Simulation summary

When SiBr$_{4}$(ads) → SiBr$_{3}$(ads) + Br(ads) on Si-terminated Mo$_{5}$Si$_{3}$(110) is calculated with rev-vdW-DF2, the Si-Br separation at the saddle point for the dissociating bond is 2.60 Å, the rigid-slab imaginary frequency at the first-order saddle point, given as a positive number is 46 cm⁻¹, the total net Bader charge of the adsorbed species in the TS geometry is -0.39 e and the E$_{ZPE}$(TS) − E$_{ZPE}$(IS) is -0.03 eV. We ran rev-vdW-DF2 on Ru(acetylacetonato)3 on (10-15)-oriented Ru with predeposited H at an areal density of 8.9 atoms/nm² (1.69 nm² cell, acac: acetylacetonate) and found that its shortest bond between an Ru atom of the adsorbate and an Ru atom of the surface is 2.78 Å, its d$_{min}$(O–Ru), adsorbate O to surface Ru is 2.04 Å, its d$_{min}$(C–Ru), adsorbate C to surface Ru is 2.19 Å, its maximum C–C bond distance in the adsorbate is 1.51 Å, its length of the longest Ru-O bond within the adsorbed species is 2.21 Å and its length of the longest C-O bond within the adsorbed species is 1.42 Å. When a W atom (in Cl4W; bonded to 4 Cl, and to 2 O of the surface) of the adsorbed product of the step O-H* + O-WCl5* → (O)2WCl4* + HCl (earlier: WCl6 binds at O-H and loses Cl as HCl) on amorphous SiO$_{2}$ surface at a coverage of 4.1 OH per nm² (at a coverage of 0.69/nm²) is calculated with r2SCAN on r2SCAN+rVV10 geometries (remark: one small patch, and a learned potential made the glass; the surface is metastable, as it has a lower form; the product may have lower forms), the ground-state Bader charge of W is 2.75 e. We ran DFT (r2SCAN) on an O atom (bonded to 4 In; 3.84 Å from the defect) at an O vacancy (charge 0; the missing O was bonded to 3 In and 1 Zn; nearest metals In at 1.8 Å, In at 2.1 Å, Zn at 2.4 Å, In at 2.4 Å and Ga at 2.9 Å) in amorphous mixed oxide of indium, gallium and zinc in the atomic proportions 3:1:1 (remark: such values missed their lab check; a learned potential made the glass; the sign means little, as η is near 1) and found that its ¹⁷O NMR quadrupolar coupling parameter C_Q is 1.73 MHz and its electric-field-gradient (EFG) asymmetry η is 0.94. We ran ωB97M-V/SMD//B3LYP-D4 on the oxidative attack of CH3C(O)OOH on the Si–H bond of the SiGe model cluster Si(GeH$_{3}$)(SiH$_{3}$)$_{2}$-H in aqueous solution (concerted oxidation with 3 additional explicit waters, etchant concentration 1 mol L⁻¹) (remark: this method missed its lab check) and found that its Gibbs energy barrier ΔG‡ from separated reactants, new Si-O and H-O bonds, cleaved Si-H and O-O bonds and H transfer, 25 °C is 143.8 kJ/mol. When a gain peak (mostly the O-H stretch of hydrogen-bonded OH bonded to two Al) in the infrared difference spectrum (after less before, reacting groups only, field normal to the surface, 20 cm-1 line width) of the step Ru(dmbd)(CO)3 → Ru(dmbd)(CO)2* + CO (dmbd = 2,3-dimethylbutadiene) on hydroxylated α-Al2O3(0001), with 15.3 bridging OH per nm² (1.4 nm² cell) is calculated with r2SCAN+rVV10 (remark: such values missed their lab check in r2SCAN+rVV10; the product may have lower forms), the harmonic frequency ω is 3668 cm⁻¹. When the reaction H$_{2}$O$_{2}$ + Si(OH)(GeH$_{3}$)$_{2}$(SiH$_{3}$) → H$_{2}$O + Si(OH)(GeH$_{3}$)(SiH$_{3}$)(OGeH$_{3}$) in aqueous solution (1 mol dm⁻³ in pure water, undissociated forms, no explicit solvent) is calculated with r2SCAN-D4/SMD//B3LYP-D4 (remark: checked against only a few measurements), the free energy of reaction ΔG$_{r}$ (T = 25 °C) is -433.7 kJ/mol. When an In atom (with a share of the trapped electrons; neighbours O at 2.09, 2.11, 2.40 and 2.40 Å; nearest metal In at 2.80 Å; 2.63 Å from the defect) at interstitial H (charge -1; as a hydroxyl; nearest metals In at 2.5 Å, In at 2.5 Å, In at 2.6 Å, In at 2.8 Å and Ga at 3.0 Å) in amorphous In-Ga-O with In:Ga = 1:1 is calculated with LAK ΔSCF on r2SCAN geometries (remark: not checked against measurements; a learned potential made the glass; metals trap two of the electrons, and in HSE06 such forms are almost never as stable as charge +1; includes a lasting rearrangement of the glass; without the cell's charged background, about 0.2 eV higher per unit of positive charge), the In 3d XPS binding energy shift vs. the mean over In atoms in the defect-free film is -0.06 eV. We ran r2SCAN+rVV10 on the polar Pca2₁ phase of Hf$_{0.75}$Zr$_{0.25}$O$_{2}$ with 6.25 cat.% Sr and compensating vacancies on 3.12% of O sites (zero external stress, single Hf$_{23}$Zr$_{7}$Sr$_{2}$O$_{62}$ SQS cell, concerted ferroelectric switching by O migration across the cation layers via Pbcm) and found that its transition-state volume per cation is 33.25 Å^3 and its calculated band gap E$_{g}$ (at the transition state) is 3.96 eV. We ran RPBE on Y_Co at a basal <a>-type edge dislocation in Co (space group P6$_{3}$/mmc) (b = 1/3⟨11-20⟩, ξ ∥ ⟨1-100⟩, gliding on (0001), periodic images of the defect 8.7 Å apart along the line) and found that its shortest interatomic distance to Y in the bulk crystal is 2.66 Å, its Lowdin charge of Y, bulk is -0.61 e and its Hirshfeld-projected atomic moment of yttrium at a bulk site, away from the dislocation is 0.27 μ_B. We ran LAK ΔSCF on r2SCAN geometries on a Zn atom (with a share of the trapped electrons; neighbours O at 1.94, 1.99 and 1.99 Å; nearest metal In at 2.58 Å; 2.2 Å from the defect) at an O vacancy with one H 2.7 Å away (charge -1; as H on metal; the missing O was bonded to 1 In and 3 Zn; the metals nearest to the vacant site are In at 1.4 Å, Zn at 2.2 Å, Zn at 2.4 Å, Zn at 3.0 Å and In at 3.2 Å) in non-crystalline InGaZnO$_{4}$ (remark: not checked against measurements; a learned potential made the glass; metals trap two of the electrons, and in HSE06 such forms are almost never as stable as charge +1; includes a lasting rearrangement of the glass; without the cell's charged background, about 0.2 eV higher per unit of positive charge) and found that its Zn 2p XPS binding energy shift vs. the mean over Zn atoms in the defect-free film is -0.65 eV. When the etch step CH3F(g) → CH3 (on 1 As) + F (on 1 Ga) (CH3F breaking its C-F bond) on bare GaAs(110) (1.35 nm² cell) is calculated with HSE06-D3(BJ)//r2SCAN+rVV10 (remark: its k-points omit Γ, so the gap may be too wide), the calculated E$_{g}$ of the thin slab before reaction, surface states included is 2.03 eV, the position of the slab's highest filled level prior to reaction, with the vacuum level set to zero is -5.70 eV, the lowest unoccupied level of the slab relative to the vacuum level before reaction is -3.67 eV, the calculated thin-slab bandgap (transition state, surface states included) is 2.04 eV and the calculated gap between the highest occupied and lowest unoccupied levels of the thin slab with adsorbed products, including surface states is 2.02 eV. When the decomposition of adsorbed AlCp(N(CH$_{3}$)$_{2}$)2 to adsorbed AlCp(N(CH$_{3}$)$_{2}$) and adsorbed N(CH$_{3}$)$_{2}$ on the Al/Ru-terminated (110) surface of RuAl is calculated with harmonic transition-state theory on rev-vdW-DF2 (remark: this method missed its lab check on barriers), the log10 γ at 300 °C, γ = reaction probability per gas-surface collision is 0.0. We ran r2SCAN on r2SCAN+rVV10 geometries on a surface N atom (bonded to 4 Si; 1.9 Å below the adsorbate-free surface's top heavy atom; one of 3 alike) beside intact adsorbed SiMe3(NMe2) on β-Si$_{3}$N$_{4}$ (10-10) surface without adsorbates (at a coverage of 0.76/nm²) (remark: a bond of the surface opens) and found that its ground-state Bader charge of N is -2.29 e, its Bader charge of N with the core hole (hole charge included) is -1.75 e and its difference between the highest and lowest initial-state N 1s shifts of like atoms is 0.08 eV. We ran PBEsol ΔSCF on r2SCAN+rVV10 geometries on a surface Pt atom (bonded to 9 Pt, and to In of the adsorbate; level with the adsorbate-free surface's top heavy atom; one of 3 alike) beside reacted InMe3 (split into CH3In (on Pt) and 2 × CH3 (on Pt)) on bare Pt(111) slab (at a coverage of 0.94/nm²) (remark: its lab check passed, but had no case like this; other products may be lower) and found that its binding energy of the Pt 4f7/2 photoemission line (zero at the Fermi level, calibrated using one measured line) is 70.97 eV and its Pt 4f7/2 binding energy shift relative to the substrate peak is -0.09 eV. We ran r2SCAN+rVV10 on rev-vdW-DF2 geometries on an ordered monolayer of the phosphonic acid C6H2F5O3P (R-PO(OH)2 → RPO3H* + H*, R = pentafluorophenyl, H* on a surface anion) on bare (-111)-oriented monoclinic HfO$_{2}$ surface (remark: not checked against measurements; a small difference, which magnifies errors; at one density or more, protons moved, so the layer isn't quite the equation's product) and found that its grafting energy per additional molecule between grafting densities of 2.29 and 3.44 nm⁻² (negative = favourable) is -2.8 eV. When an O vacancy near the interface of SiO2 on Si(110) (4.3 Å into the amorphous SiO2 from interface 1, at a site bonded to 2 Si) is calculated with hybrid DFT (HSE06) (remark: one site in one model; shallow levels aren't counted), the equilibrium charge state for any Fermi level position in the Si gap is 0.00 e. We ran r2SCAN+rVV10 on the reaction In-O + HCl → In-Cl + H-O of one molecule with one In-O bond in glassy In$_{2}$O$_{3}$ (one In–O bond (2.21 Å, chosen for a low saddle-point energy), In under attack 5-fold coordinated by O, leaving O 4-fold by In at 91°, 97° and 155° to the bond) (remark: this method missed its lab check on reaction energies; a learned potential made the glass; other bonds change too; the search is unsure in glasses with a metal; the molecule falls apart with no barrier; includes a lasting rearrangement of the glass) and found that its overall reaction energy from the free gas molecule and guest-free glass to the product (negative if downhill) is -0.15 eV. We ran HSE06 on r2SCAN geometries on heavily aluminum-doped ZnTe (F-43m, 1.1×10²¹ dopant atoms/cm³ on 6.25% of the zinc sites) (neutral dopant repeated periodically, cell clamped at the dopant-free r2SCAN+rVV10 lattice, SO coupling ignored) (remark: this method missed its lab check) and found that its calculated bandgap shift upon doping, measured between the host-like band edges is -0.050 eV. We ran DFT (r2SCAN) on Y on La's site next to Y on La's site in hexagonal La2O3 (space group P-3m1) (in its lowest form at each charge) (remark: the supercell may bias an open shell's anisotropy; not checked against measurements) and found that its lowest principal elastic dipole moment at charge -1 and E$_{F}$ = E$_{v}$ (positive sign: defect expands the lattice) is -9.7 eV, its middle eigenvalue of the elastic dipole tensor, charge state -1, E$_{F}$ at the valence band maximum (positive for lattice expansion) is -8.2 eV and its maximum eigenvalue of the elastic dipole tensor P$_{ij}$ for q = -1 and E$_{F}$ = E$_{VBM}$ (positive = expansive) is -7.8 eV. When interstitial Ga diffusion in rhombohedral LaAlO$_{3}$ (space group R-3c) (path: the lowest for long-range travel, charge +1) is calculated with hybrid DFT (HSE06) (remark: rough, as the host's stress is far from linear; a rival form or path lies close; not checked against measurements), the activation volume for migration (positive when the barrier increases with pressure) is 4.9 Å^3, the ∂E$_{m}$/∂ε$_{biax}$ in the (001) plane, tensile strain positive is -163 meV/%, the minimum strain derivative of the migration barrier over orientations, uniaxial stress along [100] (tensile strain positive) is -106 meV/% and the maximum strain derivative of the migration barrier over orientations, uniaxial stress along [100] (tensile strain positive) is 59 meV/%. When GeTe (space group R3m) (polar rhombohedral structure, in compression along [2-1-10], other stresses relaxed) is calculated with DFT (r2SCAN), the strain perpendicular to both the compression axis and [01-10] at 0.8% axial shortening is 0.3 %, the strain perpendicular to both the compression axis and [01-10] at 2% axial shortening is 0.8 %, the strain perpendicular to both the compression axis and [01-10] at 4% axial shortening is 1.9 %, the strain perpendicular to both the compression axis and [01-10] at 6% axial shortening is 1.9 %, the strain perpendicular to both the compression axis and [01-10] at 8% axial shortening is 2.9 % and the strain perpendicular to both the compression axis and [01-10] at 10% axial shortening is 4.8 %. We ran PW6B95-D3(BJ)//ωB97X-D3(BJ) on the reactant complex of the gas-phase abstraction MoH2(EtCp)2 + OH → MoH2(cyclo[C(CHCH3)CHCHCHCH])(EtCp) + H2O (doublet) (remark: not checked against measurements) and found that its relative enthalpy at 298 K (vs. separated reactants) is -138.7 kJ/mol. We ran HSE06 on r2SCAN geometries on lithium interstitial at the 90-degree Si-core basal-plane Shockley partial in SiC (space group P6$_{3}$mc) (4H polytype, Burgers vector 1/3⟨1-100⟩, line along ⟨11-20⟩, glide plane (0001), core structure: glide set, with the single-period reconstruction, one defect per 12.3 Å of line) (remark: the same calculation in r2SCAN missed its lab check in Si; the clean core has a lower form, which was corrected for) and found that its dislocation binding energy for a Fermi level 0.76 eV above the valence band maximum, positive if attractive is 0.33 eV and its dislocation binding energy for a Fermi level 2.61 eV above the valence band maximum, positive if attractive is 0.48 eV.